| formula | space group | case | method | remark | result | observed |
|---|---|---|---|---|---|---|
| NbMoS4 | P-6m2 | neutral Nb-on-Mo antisite, 24-atom cell, from the pure elements | DFT (LDA) | doubtful: it includes the strain energy of another functional's geometry | defect formation enthalpy ΔH_f -0.44 eV | - |
| SnSiGeO6 | P1 | - | DFT-PBEsol | - | volumetric mass density 4.043 g/cm3; nearest-neighbor distance averaged over all atoms 1.706 Å; unit-cell parameter a 4.895 Å; cell length b 5.176 Å; unit-cell parameter c 5.772 Å; average distance between Si and its 4 nearest neighbours 1.637 Å | - |
| trigonal CdZn5S3Te3 | P3m1, no. 156 | Te-site P (PTe) (next to 1 Cd and 3 Zn), site fraction 1/9 | DFT (LDA) | - | unit-cell parameter a 3.977 Å; unit-cell parameter c 20.09 Å; mean distance between the dopant and its 4 nearest neighbours 2.292 Å; volume change per atom -2.751 % | - |
| trigonal Ga5AlN6 | P31m, no. 157 | (10-10) slab, 14.3 Å slab | PBEsol+D3(BJ) | - | CBM depth below vacuum 3.71 eV | - |
| rhombohedral VTaC2 | R-3m, no. 166 | - | WC | - | DOS within ~0.4 eV of E_F 0.403 states/eV per atom | - |
| trigonal In2GaPAs2 | P3m1, no. 156 | neutral P vacancy (VP), calculated in a cell of 24 atoms | DFT (LDA) | doubtful | total magnetization of the cell 0.187 Bohr magnetons; maximum spin magnetic moment on a single atom 0.034 Bohr magnetons | - |
| C40 NbSi2 | P6_422, no. 181 | (0001) slab, 4.4 Å slab | DFT-PBE | - | electron work function 4.32 eV | NbSi2 (P6222): work function 4.18 eV (298 K) |
| orthorhombic PbSrNb2O6 | Cmmm, no. 65 | O-site N (NO) (2-fold site), site fraction 1/18 | DFT-PBE | - | DOS within ~0.4 eV of E_F 0.267 states/eV per atom | - |
| PbSnSTe | R3m | (11-20) surface, 6.6 Å film | DFT-HSE06 | - | CBM depth below vacuum 3.91 eV | - |
| monoclinic CdSnO3 | C2/m, no. 12 | neutral Sn antisite on the Cd site (SnCd), calculated in a cell of 30 atoms | HSE06@PBE | - | theoretical HOMO-LUMO gap 0.994 eV | - |
| 2H-MoS2 | P6_3/mmc, no. 194 | neutral Mo vacancy (VMo), calculated in a cell of 24 atoms | DFT (LDA) | doubtful: the moment doesn't fit the electron count, so bands are partly filled on this k-mesh | total magnetization of the cell 1.799 Bohr magnetons; maximum spin magnetic moment on a single atom 0.254 Bohr magnetons | - |
| orthorhombic Ta2O5 | Cmmm, no. 65 | (0 1 0) slab, 6.5 Å slab | HSE03 | - | IP 6.48 eV | - |
| Si | - | (1 1 0) slab, H-terminated 9.6 Å slab | DFT-PBEsol | - | IP 4.67 eV | - |
| ZnSnAsSb | R3m | (11-20) surface, 8.5 Å film | DFT-PBEsol | - | CBM depth below vacuum 4.45 eV | - |
| WMoS2Se2 | P3m1 | neutral S vacancy (site 1 of 4), 36-atom cell, from the pure elements | DFT-PBE | doubtful: it includes the strain energy of another functional's geometry | defect formation enthalpy ΔH_f 2.95 eV | - |
| orthorhombic ZrTiSi2 | Pmn2_1, no. 31 | - | PET-MAD-S 1.6 (machine-learned potential) | without LO-TO splitting | highest Γ-point phonon frequency 418 1/cm | - |
| Ge3Si3N8 | C2 | - | DFT-r2SCAN | doubtful: it includes the strain energy of another functional's geometry | formation energy -0.64 eV/atom | - |
| rhombohedral Be3ZnS2Se2 | R3m, no. 160 | (11-20) slab, 7.2 Å slab | DFT-HSE06 | - | theoretical energy band gap 3.55 eV | - |
| B2 MnZn | Pm-3m, no. 221 | neutral Mn vacancy (VMn), calculated in a cell of 32 atoms | DFT-PBE | - | average outward displacement of the defect's nearest neighbors -0.166 Å; maximum host-atom displacement 0.166 Å | - |
| Na2CuO2 | Immm | (010) surface, 4.5 Å film | RPBE | - | DOS within ~0.2 eV of E_F 0.730 states/eV per atom; maximum spin magnetic moment on a single atom 0.000 Bohr magnetons | - |
| corundum-type Ga2O3 | - | Ga-site Zn (ZnGa), site fraction 1/16 | DFT-PBE | - | total magnetization of the cell 1 Bohr magnetons; maximum spin magnetic moment on a single atom 0.101 Bohr magnetons | - |
| rhombohedral HfZr4Se10 | R-3m, no. 166 | (0001) slab, 15.0 Å slab | DFT-PBE | - | DOS within ~0.2 eV of E_F 0.259 states/eV per atom | - |
| monoclinic SnPtS4 | P2/m, no. 10 | two-dimensional structure, 2L | PET-OMat-S+D3(BJ) (machine-learned potential) | - | cleavage energy E_cl 0.44 J/m² | - |
| fluorite-type CoSi2 | Fm-3m, no. 225 | - | DFT-PBEsol | - | unit-cell parameter a 5.310 Å | a = 5.365 Å (fluorite, 298 K) |